When CdPb₃Se₂Te₂ (R-3m) (+1.5% biaxial strain in the (11-20) plane) is calculated with B3PW91, the theoretical E_gap is 1.4 eV.

When HgO₈Pd₄ (R-3m) (on the lattice of Pd4ZnO8) is calculated with PBEsol+DMFT, the theoretical E_gap is 0.0 eV.

We ran DD-PBE0 on C8H18N4O6 (P21/c) (at 1 GPa) and found that its theoretical E_gap is 7.2 eV.

When CoIn₃Pd₄ (P2/m) is calculated with r2SCAN, the theoretical E_gap is 0.0 eV.

We ran LDA on AlMn₃Te₆ (Pm) (at 4.5 GPa) and found that its theoretical E_gap is 0.0 eV.

We ran HSE06 on chalcopyrite CuGaTe₂ (I-42d) (-1.5% uniaxial strain along [100]) and found that its theoretical E_gap is 1.3 eV. In experiments on unstrained CuGaTe2 (chalcopyrite, I-42d), the band gap is 1.18 eV.

We ran rVV10 on C₂H₂N₂S (Pnma) (at 4 GPa) and found that its theoretical E_gap is 1.9 eV.

We ran HSE06 on CaLa₂O₆Ti (R-3) (on the lattice of CaLa2ZrO6) and found that its theoretical E_gap is 4.7 eV.

When SSeSi (Pmm2) is calculated with HSE06+D3, the theoretical E_gap is 1.6 eV.

When Ge3SSe2Te3 (P3m1) is calculated with rMS-RPBEl, the theoretical E_gap is 0.0 eV.

We ran HSE06 on BiCsGeI₆ (P312) and found that its theoretical E_gap is 3.1 eV.

When BClH₄Na₂O₄ (P4/nmm) is calculated with DD-r²SCANH, the theoretical E_gap is 9.3 eV.

We ran r²SCAN+rVV10 on Co₄GeSc₂Sn (P4/nmm) (on the lattice of Sc2Ir4SnGe) and found that its theoretical E_gap is 0.0 eV.

We ran HSE06 on BiMg₆NSb (F-43m) (+2% biaxial strain in the (001) plane) and found that its theoretical E_gap is 0.0 eV.

When PbH3Br (Cmc21) (at 7.5 GPa) is calculated with rev-vdW-DF2, the theoretical E_gap is 2.8 eV.

We ran HSE06 on Ag4TeSe2 (P1) (+2% uniaxial strain along [100]) (remark: doubtful) and found that its theoretical E_gap is 0.7 eV.

When cubic NiP₂ is calculated with HSE06, the theoretical E_gap is 0.0 eV. Measurements on NiP2 (monoclinic, C2/c) find a band gap of 0.5 eV (polycrystal, thermal gap, extrapolated to 0 K, resistivity versus temperature).

We ran SCAN on Be₄GeRu (F-43m) and found that its theoretical E_gap is 0.0 eV.

We ran PBEsol on HfMo₄O₁₆Zr (Pm) and found that its theoretical E_gap is 3.2 eV.

When BrI₃Ta (C2/m) is calculated with rVV10, the theoretical E_gap is 0.4 eV.

We ran MS-B86bl on Pt (R-3m) and found that its theoretical E_gap is 0.0 eV. In the lab, Pt (Fm-3m) shows a band gap of 0 eV (a metal, no gap).

We ran vdW-DF2 on Al₂Ni₃PdTi₂ (P3m1) (-1% uniaxial strain along [1-100]) and found that its theoretical E_gap is 0.0 eV.

When weberite-type CrF₇Na₂Ni is calculated with PBE0, the theoretical E_gap is 6.1 eV.

When Tl2PdF3Br (Amm2) is calculated with AM05, the theoretical E_gap is 1.2 eV.

When AgAuCl₅FRb₂ (Fmm2) (on the lattice of Cs2AgAuCl5F) is calculated with ωB97X, the theoretical E_gap is 6.6 eV.

When chalcopyrite ZnSnP2 (I-42d) (+3% biaxial strain in the (110) plane) is calculated with r2SCAN, the theoretical E_gap is 0.8 eV. As measured, ZnSnP2 (chalcopyrite, I-42d) has a band gap of 1.45 eV (300 K, direct, undoped).

When Rh8Ir (I4/mmm) (at 4 GPa) is calculated with r2SCAN, the theoretical E_gap is 0.0 eV.

When CsCu₂H₃O₁₀S₂ (C2/m) is calculated with AM05, the theoretical E_gap is 0.0 eV.

We ran HSE06+D3(BJ) on Pt₃Se₄Te₄V (P3m1) (spins alternating (10-10) planes) and found that its theoretical E_gap is 0.0 eV.

We ran r2SCAN on CaO₈SrY₄ (Amm2) (-1.2% biaxial strain in the (001) plane) and found that its theoretical E_gap is 3.6 eV.

When LuMn6Se8 (Fm-3m) (-1% uniaxial strain along [111]) is calculated with PBEsol+DMFT (remark: not the ground state), the theoretical E_gap is 0.0 eV.

When Ba2TaO4 (I4/mmm) (+1.6% uniaxial strain along [001], other dimensions held) is calculated with r2SCAN, the theoretical E_gap is 0.0 eV.